Relaxed structures from a DFT study of Ti substituting for Al at the coincidence interface of RuAl(110) with Si-terminated 3C-SiC(111)

They can include metastable forms and reference structures, such as a clean host or a free molecule. Learned potentials proposed many of the starting structures, and made any amorphous part.

A periodic cell (Al77C80Ru78Si80Ti), relaxed in r2SCAN with the first 66 atoms held:
316
Lattice="-8.9482 8.4365 0 -5.9655 -12.6547 0 -0.5415 -0.1772 22.9711" pbc="T T T"
Si -8.289 -10.577 20.204
Si -5.266 -9.76 20.234
Si -10.53 -8.459 20.198
Si -4.512 -6.818 20.2
Si -12.781 -6.377 20.186
Si -9.772 -5.571 20.23
Si -6.78 -4.674 20.187
Si -14.988 -4.277 20.176
Si -3.815 -3.89 20.176
Si -11.979 -3.455 20.225
Si -9.026 -2.583 20.207
Si -6.049 -1.75 20.206
Si -3.044 -0.958 20.249
Si -11.249 -0.465 20.199
Si -8.294 0.38 20.213
Si -5.274 1.254 20.211
Si -10.504 2.497 20.154
Si -7.533 3.328 20.23
Si -9.776 5.386 20.202
Si -7.515 -7.658 20.253
C -7.003 -9.369 20.807
C -9.242 -7.257 20.842
C -3.278 -5.556 20.793
C -11.516 -5.171 20.834
C -8.513 -4.281 20.769
C -5.529 -3.414 20.829
C -2.553 -2.675 20.818
C -10.742 -2.168 20.755
C -12.961 -0.067 20.777
C -10.011 0.809 20.804
C -7.011 1.589 20.839
C -9.258 3.713 20.79
C -6.299 4.602 20.774
C -8.579 6.693 20.828
C -6.235 -6.356 20.936
C -13.73 -3.068 20.883
C -7.768 -1.312 20.882
C -4.812 -0.457 20.858
C -1.851 0.372 20.894
C -4.04 2.533 20.858
Ru -6.372 -0.106 22.499
Ru -6.388 -4.475 22.636
Ru -15.377 -4.432 22.608
Ru -3.488 -0.151 22.619
Ru -9.481 -8.559 22.699
Ru -6.478 -8.618 22.744
Ru -3.326 -4.41 22.695
Ru -9.369 -4.341 22.678
Ru -9.439 -0.077 22.74
Al -11.008 1.851 22.734
Al -10.937 -6.439 22.801
Ru -12.351 -4.352 22.76
Al -4.968 -2.362 22.795
Al -2.024 -2.256 22.817
Al -10.909 -2.214 22.808
Al -7.884 -2.237 22.832
Al -7.847 1.945 22.787
Ru -6.439 4.141 22.818
Al -7.944 6.161 22.79
Al -7.885 -10.7 22.891
Al -7.975 -6.51 22.857
Al -4.991 -6.472 22.894
Al -13.923 -2.303 22.874
Ru -12.575 -0.149 22.872
Al -4.851 2.02 22.853
Ru -9.382 3.953 22.886
Al -7.369 -4.183 1.831
Al -4.387 -4.203 1.836
Ru -5.878 -2.085 1.835
Al -4.42 0.019 1.849
Ru -8.898 2.18 1.822
Ru -8.884 6.322 1.836
Ru -5.903 -10.545 1.907
Al -10.32 -8.409 1.905
Al -7.413 -8.409 1.864
Ru -11.858 -6.302 1.897
Ru -8.896 -6.269 1.889
Ru -5.916 -6.302 1.931
Al -13.358 -4.201 1.902
Al -10.402 -4.169 1.912
Ru -11.87 -2.057 1.885
Ru -8.865 -2.085 1.854
Ru -2.932 -2.063 1.863
Al -10.33 0.021 1.905
Al -7.373 0.029 1.858
Al -1.394 0.001 1.889
Ru -11.865 2.106 1.904
Ru -5.877 2.128 1.854
Ru -2.896 2.097 1.901
Al -4.475 -8.419 1.988
Al -7.35 4.248 1.988
Al -10.452 4.255 1.954
Al -7.383 -10.54 4.013
Ru -8.864 -8.421 3.988
Ru -5.921 -8.424 4.026
Al -10.372 -6.302 4.01
Al -7.395 -6.299 4.015
Al -4.404 -6.311 4.038
Ru -14.843 -4.209 4.001
Ru -11.877 -4.196 4.003
Ru -8.872 -4.186 3.969
Ru -5.885 -4.189 3.96
Ru -2.941 -4.195 4.005
Al -13.356 -2.084 4.018
Al -10.365 -2.077 3.975
Al -7.38 -2.078 3.981
Al -4.395 -2.08 4.003
Al -1.424 -2.092 4.002
Ru -11.859 0.031 4.021
Ru -8.872 0.039 3.975
Ru -5.894 0.021 3.957
Ru -2.908 0.011 3.986
Al -10.368 2.137 4.015
Al -7.409 2.137 3.98
Al -4.402 2.124 4.003
Ru -8.899 4.24 4.001
Ru -5.878 4.235 3.997
Al -7.404 6.338 3.994
Ru -5.902 -10.526 6.135
Al -10.364 -8.419 6.076
Al -7.384 -8.421 6.111
Al -4.408 -8.41 6.124
Ru -11.885 -6.295 6.104
Ru -8.866 -6.303 6.102
Ru -5.9 -6.312 6.147
Al -13.367 -4.182 6.117
Al -10.368 -4.195 6.057
Al -7.384 -4.19 6.053
Al -4.403 -4.203 6.114
Ru -11.844 -2.068 6.114
Ru -8.896 -2.077 6.09
Ru -5.883 -2.096 6.096
Al -10.364 0.042 6.103
Al -7.39 0.023 6.073
Al -4.397 0.011 6.067
Al -1.419 0.007 6.115
Ru -8.888 2.148 6.143
Ru -5.919 2.127 6.083
Ru -2.9 2.106 6.108
Al -10.38 4.241 6.12
Al -7.398 4.242 6.07
Ru -8.883 6.344 6.146
Ru -2.896 -2.097 6.153
Ru -11.858 2.145 6.156
Al -10.344 -6.328 8.149
Ru -8.891 -4.196 8.135
Al -7.4 -2.086 8.124
Al -4.437 2.123 8.104
Al -7.383 -10.553 8.238
Ru -8.869 -8.439 8.167
Ru -11.83 -4.203 8.184
Ru -5.929 -4.243 8.193
Al -4.393 -2.135 8.235
Al -10.38 -2.046 8.233
Ru -5.864 -0.003 8.151
Ru -2.927 -0.03 8.24
Ru -8.874 0.054 8.2
Al -7.365 2.134 8.24
Ru -8.86 4.268 8.238
Ru -5.924 4.258 8.155
Ru -5.901 -8.369 8.264
Al -7.427 -6.318 8.273
Al -4.416 -6.293 8.298
Ru -14.856 -4.246 8.255
Ru -2.9 -4.196 8.278
Ti -13.334 -2.071 8.253
Al -1.428 -2.107 8.34
Ru -11.862 0.099 8.257
Al -10.341 2.161 8.321
Al -7.388 6.37 8.288
Al -10.397 -8.424 10.105
Al -7.443 -8.504 10.203
Al -7.508 -4.212 10.178
Al -4.513 -4.207 10.162
Al -13.237 -4.124 10.204
Al -10.293 -4.088 10.203
Al -7.28 0.048 10.188
Al -10.374 0.081 10.245
Al -10.251 4.21 10.231
Al -7.343 4.267 10.209
Al -4.418 -8.437 10.299
Ru -8.822 -2.051 10.293
Ru -5.982 -2.115 10.255
Al -4.443 -0.133 10.277
Al -1.494 0.031 10.262
Ru -5.722 2.089 10.325
Ru -2.988 2.091 10.326
Ru -5.89 -10.551 10.392
Ru -11.799 -6.304 10.351
Ru -9.041 -6.306 10.374
Ru -11.784 -2.058 10.471
Ru -8.763 2.085 10.534
Ru -11.959 2.215 10.646
Ru -6.073 -6.296 10.819
Ru -8.813 6.539 10.782
Ru -2.89 -2.304 10.856
Si -10.402 2.405 12.533
Si -8.303 -10.538 12.598
Si -5.357 -9.765 12.6
Si -4.509 -6.825 12.61
Si -12.737 -6.386 12.557
Si -9.752 -5.512 12.581
Si -15.01 -4.195 12.627
Si -12.003 -3.3 12.625
Si -9.045 -2.538 12.623
Si -6.074 -1.656 12.575
Si -11.32 -0.581 12.641
Si -5.358 1.326 12.622
Si -7.617 3.246 12.615
Si -10.572 -8.496 12.671
Si -7.594 -7.578 12.653
Si -6.79 -4.628 12.675
Si -3.855 -3.781 12.652
Si -3.124 -0.776 12.704
Si -8.337 0.481 12.655
Si -9.814 5.432 12.667
C -3.281 -5.507 13.136
C -6.287 -6.35 13.203
C -11.514 -5.065 13.2
C -2.59 -2.52 13.216
C -8.527 6.717 13.173
C -7.074 -9.277 13.284
C -9.32 -7.21 13.291
C -8.527 -4.24 13.284
C -5.558 -3.37 13.289
C -13.755 -2.989 13.315
C -7.797 -1.25 13.269
C -4.846 -0.388 13.289
C -13.041 -0.071 13.281
C -1.825 0.423 13.289
C -10.08 0.743 13.311
C -4.066 2.51 13.343
C -9.322 3.759 13.3
C -6.352 4.573 13.252
C -10.734 -2.172 13.407
C -7.064 1.65 13.385
Si -3.3 -5.539 15.107
Si -11.521 -5.094 15.126
Si -8.541 6.704 15.134
Si -7.063 -9.298 15.173
Si -9.295 -7.21 15.182
Si -6.289 -6.37 15.154
Si -8.536 -4.247 15.168
Si -5.563 -3.393 15.168
Si -13.764 -2.988 15.182
Si -2.599 -2.549 15.162
Si -10.763 -2.156 15.232
Si -7.799 -1.278 15.166
Si -4.83 -0.419 15.175
Si -13.025 -0.057 15.165
Si -1.831 0.407 15.178
Si -10.046 0.777 15.179
Si -7.054 1.656 15.219
Si -4.064 2.507 15.207
Si -9.304 3.752 15.169
Si -6.321 4.59 15.151
C -5.038 -5.107 15.736
C -6.551 -10.995 15.8
C -8.78 -8.887 15.83
C -5.801 -8.054 15.794
C -11.038 -6.787 15.771
C -8.024 -5.95 15.777
C -13.267 -4.695 15.763
C -10.27 -3.861 15.819
C -7.287 -2.983 15.793
C -4.315 -2.127 15.783
C -12.514 -1.738 15.816
C -1.33 -1.308 15.761
C -9.519 -0.89 15.832
C -6.548 -0.035 15.833
C -3.559 0.807 15.822
C -11.781 1.219 15.77
C -8.805 2.063 15.802
C -5.803 2.92 15.821
C -11.045 4.185 15.75
C -8.053 5.017 15.773
Si -6.547 -10.998 17.687
Si -8.778 -8.886 17.712
Si -5.792 -8.064 17.698
Si -11.031 -6.793 17.673
Si -8.025 -5.958 17.687
Si -5.043 -5.116 17.652
Si -13.26 -4.691 17.667
Si -10.27 -3.855 17.705
Si -7.287 -2.991 17.682
Si -4.311 -2.148 17.684
Si -12.505 -1.737 17.698
Si -1.33 -1.321 17.68
Si -9.52 -0.886 17.697
Si -6.545 -0.033 17.709
Si -3.56 0.805 17.706
Si -11.769 1.211 17.666
Si -8.785 2.058 17.684
Si -5.797 2.924 17.695
Si -11.034 4.17 17.659
Si -8.045 5.005 17.676
C -8.277 -10.593 18.324
C -5.286 -9.767 18.322
C -10.516 -8.471 18.303
C -7.511 -7.632 18.341
C -4.55 -6.797 18.301
C -12.775 -6.379 18.292
C -9.768 -5.551 18.319
C -6.77 -4.695 18.287
C -15.005 -4.265 18.291
C -3.815 -3.847 18.276
C -12.016 -3.443 18.313
C -9.008 -2.582 18.315
C -6.037 -1.731 18.321
C -3.063 -0.898 18.336
C -11.255 -0.471 18.293
C -8.276 0.371 18.324
C -5.286 1.232 18.327
C -10.524 2.476 18.272
C -7.533 3.311 18.312
C -9.78 5.423 18.289

A periodic cell (Al77C80Ru78Si80Ti), relaxed in r2SCAN with the first 66 atoms held:
316
Lattice="-8.9482 8.4365 0 -5.9655 -12.6547 0 -0.5415 -0.1772 22.9711" pbc="T T T"
Si -8.289 -10.577 20.204
Si -5.266 -9.76 20.234
Si -10.53 -8.459 20.198
Si -4.512 -6.818 20.2
Si -12.781 -6.377 20.186
Si -9.772 -5.571 20.23
Si -6.78 -4.674 20.187
Si -14.988 -4.277 20.176
Si -3.815 -3.89 20.176
Si -11.979 -3.455 20.225
Si -9.026 -2.583 20.207
Si -6.049 -1.75 20.206
Si -3.044 -0.958 20.249
Si -11.249 -0.465 20.199
Si -8.294 0.38 20.213
Si -5.274 1.254 20.211
Si -10.504 2.497 20.154
Si -7.533 3.328 20.23
Si -9.776 5.386 20.202
Si -7.515 -7.658 20.253
C -7.003 -9.369 20.807
C -9.242 -7.257 20.842
C -3.278 -5.556 20.793
C -11.516 -5.171 20.834
C -8.513 -4.281 20.769
C -5.529 -3.414 20.829
C -2.553 -2.675 20.818
C -10.742 -2.168 20.755
C -12.961 -0.067 20.777
C -10.011 0.809 20.804
C -7.011 1.589 20.839
C -9.258 3.713 20.79
C -6.299 4.602 20.774
C -8.579 6.693 20.828
C -6.235 -6.356 20.936
C -13.73 -3.068 20.883
C -7.768 -1.312 20.882
C -4.812 -0.457 20.858
C -1.851 0.372 20.894
C -4.04 2.533 20.858
Ru -6.372 -0.106 22.499
Ru -6.388 -4.475 22.636
Ru -15.377 -4.432 22.608
Ru -3.488 -0.151 22.619
Ru -9.481 -8.559 22.699
Ru -6.478 -8.618 22.744
Ru -3.326 -4.41 22.695
Ru -9.369 -4.341 22.678
Ru -9.439 -0.077 22.74
Al -11.008 1.851 22.734
Al -10.937 -6.439 22.801
Ru -12.351 -4.352 22.76
Al -4.968 -2.362 22.795
Al -2.024 -2.256 22.817
Al -10.909 -2.214 22.808
Al -7.884 -2.237 22.832
Al -7.847 1.945 22.787
Ru -6.439 4.141 22.818
Al -7.944 6.161 22.79
Al -7.885 -10.7 22.891
Al -7.975 -6.51 22.857
Al -4.991 -6.472 22.894
Al -13.923 -2.303 22.874
Ru -12.575 -0.149 22.872
Al -4.851 2.02 22.853
Ru -9.382 3.953 22.886
Al -7.369 -4.182 1.83
Al -4.388 -4.201 1.837
Ru -5.882 -2.082 1.832
Ru -8.899 2.183 1.82
Ru -8.884 6.325 1.833
Ru -5.902 -10.543 1.909
Al -10.32 -8.408 1.906
Al -7.413 -8.407 1.863
Ru -11.856 -6.3 1.893
Ru -8.897 -6.267 1.89
Ru -5.916 -6.3 1.931
Al -13.36 -4.199 1.9
Al -10.401 -4.166 1.91
Ru -11.872 -2.056 1.889
Ru -8.868 -2.083 1.859
Ru -2.932 -2.06 1.861
Al -10.331 0.023 1.906
Al -7.374 0.031 1.859
Al -4.42 0.022 1.851
Al -1.396 0.004 1.89
Ru -11.867 2.107 1.904
Ru -5.878 2.131 1.854
Ru -2.894 2.1 1.905
Al -4.475 -8.417 1.986
Al -10.453 4.257 1.955
Al -7.351 4.251 1.989
Al -7.368 -10.536 4.03
Ru -8.862 -8.418 3.989
Ru -5.922 -8.417 4.024
Al -10.372 -6.299 4.011
Al -7.397 -6.294 4.015
Al -4.404 -6.306 4.04
Ru -14.844 -4.207 3.998
Ru -11.876 -4.191 3.997
Ru -8.874 -4.18 3.968
Ru -5.889 -4.186 3.959
Ru -2.943 -4.189 4.007
Al -13.359 -2.079 4.036
Al -10.379 -2.073 3.994
Al -7.381 -2.073 3.983
Al -4.41 -2.076 3.985
Al -1.425 -2.088 3.996
Ru -11.86 0.035 4.019
Ru -8.876 0.042 3.977
Ru -5.898 0.028 3.958
Ru -2.908 0.015 3.989
Al -10.369 2.142 4.011
Al -7.413 2.142 3.978
Al -4.403 2.128 4.003
Ru -8.9 4.248 4.004
Ru -5.878 4.239 3.995
Al -7.391 6.344 3.979
Al -10.367 -8.413 6.075
Al -7.38 -8.423 6.114
Al -4.411 -8.401 6.122
Ru -11.887 -6.292 6.106
Ru -8.865 -6.298 6.105
Ru -5.903 -6.304 6.146
Al -13.365 -4.178 6.106
Al -10.37 -4.188 6.054
Al -7.386 -4.182 6.051
Al -4.411 -4.197 6.11
Ru -11.861 -2.064 6.146
Ru -8.897 -2.071 6.089
Ru -5.885 -2.089 6.099
Ru -2.916 -2.088 6.135
Al -10.371 0.045 6.106
Al -7.391 0.03 6.076
Al -4.404 0.02 6.065
Al -1.415 0.009 6.119
Ru -5.92 2.132 6.08
Ru -2.901 2.108 6.107
Ru -8.894 2.158 6.144
Al -7.395 4.241 6.064
Al -10.383 4.259 6.121
Ru -8.867 6.35 6.131
Ru -5.89 -10.526 6.168
Ru -11.857 2.158 6.157
Ru -8.889 -4.192 8.134
Al -7.408 -2.081 8.123
Al -4.446 2.149 8.099
Al -7.402 -10.529 8.244
Ru -8.879 -8.424 8.165
Al -10.355 -6.304 8.152
Ru -11.841 -4.182 8.17
Ru -5.931 -4.236 8.193
Al -4.391 -2.13 8.245
Al -10.378 -2.037 8.241
Ru -5.858 0 8.155
Ru -2.935 0 8.246
Ru -8.873 0.059 8.2
Al -7.354 2.126 8.239
Ru -8.855 4.25 8.236
Ru -5.934 4.273 8.156
Ru -5.898 -8.382 8.259
Al -7.416 -6.324 8.274
Al -4.434 -6.302 8.298
Ru -14.841 -4.193 8.255
Ru -2.908 -4.209 8.279
Ti -1.417 -2.074 8.272
Al -13.306 -2.046 8.284
Ru -11.87 0.102 8.251
Al -10.35 2.151 8.325
Al -7.398 6.388 8.298
Al -10.405 -8.401 10.104
Al -7.445 -8.498 10.197
Al -7.512 -4.209 10.179
Al -4.522 -4.201 10.165
Al -13.232 -4.109 10.198
Al -10.304 -4.072 10.195
Al -10.382 0.086 10.238
Al -7.279 0.057 10.188
Al -10.248 4.211 10.236
Al -7.345 4.278 10.214
Al -4.422 -8.427 10.288
Ru -5.991 -2.111 10.258
Ru -8.818 -2.044 10.298
Al -4.448 -0.138 10.288
Al -1.492 0.059 10.275
Ru -5.717 2.099 10.325
Ru -3.012 2.105 10.341
Ru -5.882 -10.535 10.364
Ru -11.803 -6.288 10.357
Ru -9.043 -6.292 10.369
Ru -11.804 -2.042 10.458
Ru -8.762 2.089 10.535
Ru -11.964 2.227 10.649
Ru -6.077 -6.294 10.823
Ru -2.898 -2.294 10.848
Ru -8.811 6.555 10.783
Si -10.399 2.404 12.531
Si -8.297 -10.542 12.601
Si -5.362 -9.774 12.585
Si -4.51 -6.831 12.61
Si -12.738 -6.39 12.56
Si -9.751 -5.514 12.577
Si -15.008 -4.204 12.629
Si -11.999 -3.3 12.619
Si -9.043 -2.541 12.626
Si -6.075 -1.658 12.578
Si -11.32 -0.588 12.636
Si -5.357 1.324 12.623
Si -7.617 3.242 12.614
Si -10.571 -8.502 12.67
Si -7.592 -7.583 12.653
Si -6.789 -4.631 12.677
Si -3.854 -3.785 12.651
Si -3.124 -0.78 12.707
Si -8.336 0.476 12.655
Si -9.811 5.432 12.669
C -3.28 -5.512 13.132
C -6.286 -6.354 13.204
C -11.512 -5.067 13.197
C -2.59 -2.524 13.216
C -8.526 6.713 13.181
C -7.072 -9.28 13.285
C -9.318 -7.213 13.288
C -8.526 -4.243 13.285
C -5.557 -3.373 13.29
C -13.754 -2.994 13.307
C -7.796 -1.253 13.272
C -4.845 -0.39 13.291
C -13.043 -0.079 13.276
C -1.823 0.418 13.29
C -10.08 0.739 13.308
C -4.064 2.506 13.343
C -9.321 3.758 13.3
C -6.35 4.569 13.252
C -10.733 -2.174 13.407
C -7.063 1.646 13.385
Si -3.3 -5.542 15.105
Si -11.52 -5.095 15.124
Si -8.54 6.702 15.137
Si -7.061 -9.301 15.172
Si -9.295 -7.212 15.18
Si -6.289 -6.372 15.154
Si -8.536 -4.249 15.169
Si -5.562 -3.395 15.168
Si -13.762 -2.99 15.177
Si -2.599 -2.551 15.163
Si -10.762 -2.159 15.232
Si -7.798 -1.28 15.168
Si -4.83 -0.421 15.177
Si -13.025 -0.061 15.161
Si -1.83 0.405 15.179
Si -10.046 0.774 15.177
Si -7.054 1.653 15.219
Si -4.062 2.504 15.209
Si -9.303 3.751 15.169
Si -6.32 4.588 15.151
C -5.037 -5.109 15.735
C -11.044 4.182 15.75
C -6.549 -10.997 15.798
C -8.779 -8.889 15.83
C -5.8 -8.056 15.793
C -11.037 -6.789 15.77
C -8.024 -5.952 15.777
C -13.265 -4.696 15.763
C -10.269 -3.863 15.819
C -7.287 -2.985 15.794
C -4.315 -2.129 15.784
C -12.513 -1.741 15.814
C -1.33 -1.31 15.763
C -9.519 -0.892 15.832
C -6.548 -0.036 15.834
C -3.558 0.805 15.822
C -11.781 1.216 15.768
C -8.805 2.061 15.801
C -5.802 2.918 15.821
C -8.052 5.014 15.774
Si -6.546 -10.999 17.686
Si -8.778 -8.887 17.712
Si -5.792 -8.066 17.698
Si -11.03 -6.794 17.672
Si -8.025 -5.959 17.686
Si -5.043 -5.118 17.652
Si -13.259 -4.692 17.666
Si -10.27 -3.856 17.705
Si -7.287 -2.992 17.682
Si -4.311 -2.149 17.684
Si -12.505 -1.738 17.696
Si -1.33 -1.322 17.681
Si -9.52 -0.887 17.697
Si -6.544 -0.034 17.71
Si -3.559 0.803 17.706
Si -11.769 1.21 17.665
Si -8.785 2.056 17.683
Si -5.797 2.922 17.695
Si -11.034 4.169 17.659
Si -8.044 5.004 17.677
C -8.276 -10.594 18.324
C -5.286 -9.768 18.321
C -10.515 -8.472 18.303
C -7.51 -7.633 18.34
C -4.549 -6.798 18.301
C -12.774 -6.379 18.292
C -9.767 -5.552 18.319
C -6.77 -4.696 18.287
C -15.005 -4.266 18.291
C -3.815 -3.848 18.276
C -12.016 -3.443 18.313
C -9.008 -2.583 18.315
C -6.037 -1.732 18.321
C -3.063 -0.899 18.336
C -11.255 -0.472 18.292
C -8.276 0.37 18.324
C -5.285 1.231 18.327
C -10.524 2.475 18.271
C -7.533 3.31 18.312
C -9.779 5.422 18.289
